DFT results

* BaAl2Ga2O7 [P63/m], at 1.5 GPa: TASK calculated E_g 6.46 eV
* SnPb₂TeO₄Br₂ [Amm2, no. 38], +2.4% biaxial strain in the (100) plane, other dimensions held: hybrid DFT (HSE06) calculated E_g 2.32 eV
* PbZrSi₂O₇ [C2, no. 5], on the lattice of CaZrSi2O7: hybrid DFT (HSE06) calculated E_g 5.00 eV
* Ge₃Cl₂Br₄ [P3̄m1, no. 164]: hybrid DFT (HSE06) calculated E_g 3.07 eV
* V₅CuOs₄ [P4/mmm, no. 123]: LDA (VWN) calculated E_g 0.00 eV
* C26H17F2NO4 [P-1]: HISS calculated E_g 4.07 eV
* YIrAl [P6̄2m, no. 189]: hybrid DFT (HSE06) calculated E_g 0.00 eV
* zinc-blende Si₀.₅Sn₀.₅, +1.5% biaxial strain in the (111) plane: hybrid DFT (HSE06) calculated E_g 0.78 eV
* spinel-type Li₂MoO₄: hybrid DFT (HSE06) calculated E_g 5.62 eV
* V5Ru3 [P4/mmm]: hybrid DFT (HSE06) calculated E_g 0.00 eV
* Hf₂Te₃SeCl₄ [Cm, no. 8], on the lattice of Hf2Te3SCl4: HSE06+D3 calculated E_g 1.02 eV
* La₂Te₂S [R3̄m, no. 166], +3% biaxial strain in the (0001) plane, other dimensions held: PBE0-1/3 calculated E_g 3.09 eV
* C10H10Br2CdN6O2 [P-1]: r2SCAN+D3(BJ) calculated E_g 2.44 eV
* LaGdNi4Ga2 [P-6m2], at 12 GPa: hybrid DFT (HSE06) calculated E_g 0.00 eV
* MoZrSeTe₃ [P3m1, no. 156], +1.5% shear strain between [11-20] and [0001]: hybrid DFT (HSE06) calculated E_g 0.00 eV
* Ge₅S₂SeTe₂ [R3̄m, no. 166]: DFT (PBEsol) calculated E_g 0.00 eV
* La₃RuSn [Pm3̄m, no. 221], at 1 GPa: HSE12s calculated E_g 0.00 eV
* Ba₅SrLa₂In₈ [I4/mmm, no. 139], +1% biaxial strain in the (100) plane: hybrid DFT (HSE06) calculated E_g 0.00 eV
* TiMo₂TaSi₄ [Pmm2, no. 25]: BEEF-vdW calculated E_g 0.00 eV
* CaSiOSe₂ [P2₁2₁2₁, no. 19]: r2SCANh calculated E_g 4.42 eV
* Ir₂Cu₂Al₃ [I4mm, no. 107], on the lattice of Co2Cu2Al3: hybrid DFT (HSE06) calculated E_g 0.00 eV
* MgY₃Ga₂ [P4/mmm, no. 123]: r2SCAN+rVV10 calculated E_g 0.00 eV
* NiCuSn₂ [P2₁/m, no. 11]: hybrid DFT (HSE06) calculated E_g 0.00 eV
* CaLiAs [P6̄m2, no. 187]: hybrid DFT (HSE06) calculated E_g 0.85 eV